First-principles data

| Compound | Space group | Case | Theory | Remark | Result |
|---|---|---|---|---|---|
| 4H-SiC | - | B_C-Al_Si, minimum-energy configuration at every charge state | HSE06 | not checked against measurements | lowest principal elastic dipole moment at charge 0 (positive sign: defect expands the lattice) 2.7 eV; intermediate eigenvalue of the elastic dipole tensor in charge state 0 (positive for lattice expansion) 16.0 eV; largest principal value of the elastic dipole tensor in charge state 0 (positive for lattice expansion) 17.0 eV |
| monoclinic HfO₂ | P2₁/c | W_Hf-Sr_Hf, minimum-energy configuration at every charge state | r2SCAN | the supercell may bias an open shell's anisotropy; not checked against measurements | P_min (q = -1, EF at VBM), lowest principal value of the elastic dipole tensor Pij (P > 0 for expansion) 5.9 eV; middle of the three eigenvalues of the elastic dipole P, charge state q = -1, Fermi level pinned at the VBM, P > 0 for expansion 11.4 eV; largest eigenvalue of the defect force-dipole tensor at charge -1, with the Fermi level at the valence band edge (positive when the defect expands the lattice) 17.0 eV |
| bixbyite In₂O₃ | Ia3̄ | Ga_In-C_O, minimum-energy configuration at every charge state | DD-r2SCAN | not checked against measurements | P_min (q = +2, EF at VBM), lowest principal value of the elastic dipole tensor Pij (P > 0 for expansion) 3.0 eV; middle of the three eigenvalues of the elastic dipole P, charge state q = +2, Fermi level pinned at the VBM, P > 0 for expansion 9.7 eV; largest eigenvalue of the defect force-dipole tensor at charge +2, with the Fermi level at the valence band edge (positive when the defect expands the lattice) 20.5 eV |
| Si | - | Se_Si-Au_Si, minimum-energy configuration at every charge state | HSE06 | - | lowest principal elastic dipole moment at charge 0 (positive sign: defect expands the lattice) -0.4 eV; intermediate eigenvalue of the elastic dipole tensor in charge state 0 (positive for lattice expansion) 7.2 eV; largest principal value of the elastic dipole tensor in charge state 0 (positive for lattice expansion) 8.5 eV |
| cubic Y₂O₃ | Ia3̄ | N_O-Al_Y, minimum-energy configuration at every charge state | HSE06 | the supercell may bias an open shell's anisotropy; not checked against measurements | P_min (q = +2, EF at VBM), lowest principal value of the elastic dipole tensor Pij (P > 0 for expansion) -10.6 eV; middle of the three eigenvalues of the elastic dipole P, charge state q = +2, Fermi level pinned at the VBM, P > 0 for expansion -2.5 eV; largest eigenvalue of the defect force-dipole tensor at charge +2, with the Fermi level at the valence band edge (positive when the defect expands the lattice) 3.8 eV |
| HfZrO₄ | Pc | Ta_Hf-Al_Zr, ordered alloy, ground-state structure in each charge state | HSE06 | the supercell may bias an open shell's anisotropy; not checked against measurements | P_min (q = -1, EF at VBM), lowest principal value of the elastic dipole tensor Pij (P > 0 for expansion) -13.4 eV; middle of the three eigenvalues of the elastic dipole P, charge state q = -1, Fermi level pinned at the VBM, P > 0 for expansion -6.8 eV; largest eigenvalue of the defect force-dipole tensor at charge -1, with the Fermi level at the valence band edge (positive when the defect expands the lattice) -0.6 eV |
| wurtzite GaN | P63mc | Mn on Ga's site next to interstitial Li, in its lowest form at each charge | r2SCAN | not checked against measurements | lowest principal elastic dipole moment at charge 0 (positive sign: defect expands the lattice) 9.0 eV; intermediate eigenvalue of the elastic dipole tensor in charge state 0 (positive for lattice expansion) 9.7 eV; largest principal value of the elastic dipole tensor in charge state 0 (positive for lattice expansion) 11.0 eV |
| InP | - | V_P-N_P, minimum-energy configuration at every charge state | DD-r2SCAN | - | P_min (q = +1, EF at VBM), lowest principal value of the elastic dipole tensor Pij (P > 0 for expansion) -20.0 eV; middle of the three eigenvalues of the elastic dipole P, charge state q = +1, Fermi level pinned at the VBM, P > 0 for expansion -13.7 eV; largest eigenvalue of the defect force-dipole tensor at charge +1, with the Fermi level at the valence band edge (positive when the defect expands the lattice) -9.3 eV |
| baddeleyite (ZrO₂) | - | V_O-Ta_Zr, minimum-energy configuration at every charge state | r2SCAN | not checked against measurements | P_min (q = -1, EF at VBM), lowest principal value of the elastic dipole tensor Pij (P > 0 for expansion) -7.9 eV; middle of the three eigenvalues of the elastic dipole P, charge state q = -1, Fermi level pinned at the VBM, P > 0 for expansion -5.0 eV; largest eigenvalue of the defect force-dipole tensor at charge -1, with the Fermi level at the valence band edge (positive when the defect expands the lattice) -0.7 eV |
| zinc-blende ZnS | F-43m | Al on Zn's site next to interstitial H, in its lowest form at each charge | r2SCAN | not checked against measurements | lowest principal elastic dipole moment at charge 0 (positive sign: defect expands the lattice) -1.5 eV; intermediate eigenvalue of the elastic dipole tensor in charge state 0 (positive for lattice expansion) 2.1 eV; largest principal value of the elastic dipole tensor in charge state 0 (positive for lattice expansion) 2.1 eV |
| GaAs | - | V_Ga-Hf_Ga, in the most stable geometry along its diffusion pathway | PBEsol | a rival form or path lies close; the same calculation in r2SCAN missed its lab check | P_min (q = -2, EF at VBM), lowest principal value of the elastic dipole tensor Pij (P > 0 for expansion) -5.5 eV; middle of the three eigenvalues of the elastic dipole P, charge state q = -2, Fermi level pinned at the VBM, P > 0 for expansion -3.6 eV; largest eigenvalue of the defect force-dipole tensor at charge -2, with the Fermi level at the valence band edge (positive when the defect expands the lattice) -3.5 eV |
| monoclinic Ga₂O₃ | - | Hf_Ga-Ca_Ga, minimum-energy configuration at every charge state | HSEsol | not checked against measurements | lowest principal elastic dipole moment at charge 0 (positive sign: defect expands the lattice) 21.4 eV; intermediate eigenvalue of the elastic dipole tensor in charge state 0 (positive for lattice expansion) 23.6 eV; largest principal value of the elastic dipole tensor in charge state 0 (positive for lattice expansion) 26.5 eV |
| GaP | - | Te_P-Cd_Ga, minimum-energy configuration at every charge state | DD-r2SCAN | not checked against measurements | lowest principal elastic dipole moment at charge 0 (positive sign: defect expands the lattice) 11.6 eV; intermediate eigenvalue of the elastic dipole tensor in charge state 0 (positive for lattice expansion) 14.0 eV; largest principal value of the elastic dipole tensor in charge state 0 (positive for lattice expansion) 14.0 eV |
| ZrSiO₄ | I4₁/amd | V_O-La_Zr, minimum-energy configuration at every charge state | DD-r2SCAN | not checked against measurements | P_min (q = +1, EF at VBM), lowest principal value of the elastic dipole tensor Pij (P > 0 for expansion) 16.4 eV; middle of the three eigenvalues of the elastic dipole P, charge state q = +1, Fermi level pinned at the VBM, P > 0 for expansion 17.0 eV; largest eigenvalue of the defect force-dipole tensor at charge +1, with the Fermi level at the valence band edge (positive when the defect expands the lattice) 30.3 eV |
| quartz (SiO₂) | P3₂21 | Ga_Si-As_Si, minimum-energy configuration at every charge state | r2SCAN | the pair may not be bound; not checked against measurements | P_min (q = -2, EF at VBM), lowest principal value of the elastic dipole tensor Pij (P > 0 for expansion) -0.9 eV; middle of the three eigenvalues of the elastic dipole P, charge state q = -2, Fermi level pinned at the VBM, P > 0 for expansion 4.3 eV; largest eigenvalue of the defect force-dipole tensor at charge -2, with the Fermi level at the valence band edge (positive when the defect expands the lattice) 15.2 eV |
| alpha-Al₂O₃ | R3̄c | V_Al-Ca_Al, minimum-energy configuration at every charge state | DD-r2SCAN | the supercell may bias an open shell's anisotropy; not checked against measurements | P_min (q = -3, EF at VBM), lowest principal value of the elastic dipole tensor Pij (P > 0 for expansion) 19.6 eV; middle of the three eigenvalues of the elastic dipole P, charge state q = -3, Fermi level pinned at the VBM, P > 0 for expansion 32.9 eV; largest eigenvalue of the defect force-dipole tensor at charge -3, with the Fermi level at the valence band edge (positive when the defect expands the lattice) 43.4 eV |
| Ge | - | N_Ge-In_Ge, minimum-energy configuration at every charge state | r2SCAN | - | P_min (q = -1, EF at VBM), lowest principal value of the elastic dipole tensor Pij (P > 0 for expansion) -6.3 eV; middle of the three eigenvalues of the elastic dipole P, charge state q = -1, Fermi level pinned at the VBM, P > 0 for expansion -4.2 eV; largest eigenvalue of the defect force-dipole tensor at charge -1, with the Fermi level at the valence band edge (positive when the defect expands the lattice) -4.2 eV |
| Ta | Im-3m | Ge on Ta's site next to a vacancy of Ta, in the lowest form on its migration path | PBEsol | this method missed its lab check | lowest principal elastic dipole moment (positive sign: defect expands the lattice) -14.9 eV; middle principal value of the elastic dipole tensor Pij (positive = expands the crystal) -14.9 eV; highest principal component of the elastic dipole tensor, P_max (positive for expansion of the host) -13.9 eV |
| AlN | - | Be_Al-Be_Al, minimum-energy configuration at every charge state | HSE06 | not checked against measurements | P_min (q = -1, EF at VBM), lowest principal value of the elastic dipole tensor Pij (P > 0 for expansion) -10.7 eV; middle of the three eigenvalues of the elastic dipole P, charge state q = -1, Fermi level pinned at the VBM, P > 0 for expansion -6.2 eV; largest eigenvalue of the defect force-dipole tensor at charge -1, with the Fermi level at the valence band edge (positive when the defect expands the lattice) -6.1 eV |
| rhombohedral LaAlO3 | R-3c | Ca on La's site next to interstitial H, in its lowest form at each charge | HSE06 | rough, as the host's stress is far from linear; the supercell may bias an open shell's anisotropy; not checked against measurements | P_min (q = +1, EF at VBM), lowest principal value of the elastic dipole tensor Pij (P > 0 for expansion) -1.6 eV; middle of the three eigenvalues of the elastic dipole P, charge state q = +1, Fermi level pinned at the VBM, P > 0 for expansion 1.6 eV; largest eigenvalue of the defect force-dipole tensor at charge +1, with the Fermi level at the valence band edge (positive when the defect expands the lattice) 7.5 eV |
| ZnO | - | S_O-Ag_Zn, minimum-energy configuration at every charge state | HSE06 | not checked against measurements | P_min (q = +3, EF at VBM), lowest principal value of the elastic dipole tensor Pij (P > 0 for expansion) 21.2 eV; middle of the three eigenvalues of the elastic dipole P, charge state q = +3, Fermi level pinned at the VBM, P > 0 for expansion 26.7 eV; largest eigenvalue of the defect force-dipole tensor at charge +3, with the Fermi level at the valence band edge (positive when the defect expands the lattice) 32.5 eV |
| cubic BAs | - | V_B-Si_B, minimum-energy configuration at every charge state | HSE06 | not checked against measurements | P_min (q = -1, EF at VBM), lowest principal value of the elastic dipole tensor Pij (P > 0 for expansion) 2.6 eV; middle of the three eigenvalues of the elastic dipole P, charge state q = -1, Fermi level pinned at the VBM, P > 0 for expansion 12.4 eV; largest eigenvalue of the defect force-dipole tensor at charge -1, with the Fermi level at the valence band edge (positive when the defect expands the lattice) 14.3 eV |
| α-Ti | P6₃/mmc | V_Ti-Pd_Ti, in the most stable geometry along its diffusion pathway | PBEsol | a rival form or path lies close; this method missed its lab check | lowest principal elastic dipole moment (positive sign: defect expands the lattice) -10.5 eV; middle principal value of the elastic dipole tensor Pij (positive = expands the crystal) -8.6 eV; highest principal component of the elastic dipole tensor, P_max (positive for expansion of the host) -5.2 eV |